{"formula": "Ca1 Pb4 S5", "sg": "Immm", "case": "(010)-oriented surface, 8.8 Å film", "xc": "HSEsol", "ionization energy [eV]": 4.74}
{"formula": "Co1 Fe3 Si4", "sg": "R3", "case": "Cu_Fe, 1 in 12", "xc": "DFT-PBEsol", "average DOS within approximately ±0.4 eV of the Fermi level [states/eV per atom]": 0.705, "spin polarization ratio near the Fermi energy [%]": -4.35, "net spin magnetisation per cell [Bohr magnetons]": 4.608, "highest spin moment of any atom [Bohr magnetons]": 0.535}
{"formula": "Ag1 Ca5 Pd4", "sg": "P4/mmm", "case": "(101)-oriented surface, 10.3 Å film", "xc": "r2SCAN+SOC", "work function [eV]": 3.32}
{"formula": "SrLa2Ag2Al7", "sg": "C2/m", "case": "Cd substituting for Ag, 1 in 6", "xc": "DFT (r2SCAN)", "cell parameter a [Å]": 9.937, "length of lattice vector b [Å]": 5.736, "cell parameter along the c axis [Å]": 9.638, "average nearest-neighbor distance at the 6-coordinate dopant site [Å]": 2.822, "per-atom volume change ΔV/V_0 [%]": 0.669}
{"formula": "Cd3 Se5 Zn2", "sg": "Cm", "xc": "DFT (r2SCAN)", "G_H [GPa]": 19.75, "VRH Young's modulus [GPa]": 53.05, "isotropic Poisson ratio (VRH)": 0.343, "polycrystalline longitudinal sound velocity [km/s]": 3.887, "polycrystalline shear wave velocity [km/s]": 1.901, "Debye temperature from elastic wave velocities [K]": 214.0}
{"formula": "Cu1 Mg1 Sb1", "sg": "Cmc21", "case": "Se_Sb, 1 in 8", "xc": "DFT (r2SCAN)", "cell parameter a [Å]": 4.327, "length of lattice vector b [Å]": 7.475, "cell parameter along the c axis [Å]": 7.211, "average nearest-neighbor distance at the 10-coordinate dopant site [Å]": 2.945, "per-atom volume change ΔV/V_0 [%]": -0.403}
{"formula": "La8 P4 S1 Se2", "sg": "C2/m", "xc": "DFT (r2SCAN)", "average DOS within approximately ±0.4 eV of the Fermi level [states/eV per atom]": 0.547, "G_H [GPa]": 39.10, "VRH Young's modulus [GPa]": 98.49, "energy of mixing ΔE_mix (reference states: La8P4S3 and La8P4Se3, both in space group C2/m) [meV/atom]": 6.464, "isotropic Poisson ratio (VRH)": 0.259, "polycrystalline longitudinal sound velocity [km/s]": 4.725}
{"formula": "Na3 Nb1 Se4", "sg": "I-43m", "case": "(001)-oriented surface, 18.4 Å film", "xc": "PET-OMAD-S (machine-learned potential)", "surface energy γ [J/m2]": 0.21}
{"formula": "As2 La1 Zn2", "sg": "P-3m1", "case": "(10-11)-oriented surface, 9.7 Å film", "xc": "DFT (r2SCAN)", "mean nearest-neighbor separation [Å]": 2.582, "film thickness (nucleus to nucleus) [Å]": 7.225, "minimum distance between any two atoms [Å]": 2.392}
{"formula": "Al1 Co2 Cu2", "sg": "I4/mmm", "xc": "DFT-PBEsol", "average volume per atom [Å³ per atom]": 11.1}
{"formula": "rock salt InAs", "case": "W_In, 1 in 16", "xc": "TM", "average DOS within approximately ±0.4 eV of the Fermi level [states/eV per atom]": 0.442}
{"formula": "Au4 Ge1 Mg5", "sg": "P4/mmm", "case": "(101)-oriented surface, 9.5 Å film", "xc": "hybrid DFT (HSE06)", "remark": "doubtful: it includes the strain energy of another functional's geometry", "surface energy γ [J/m2]": 1.02}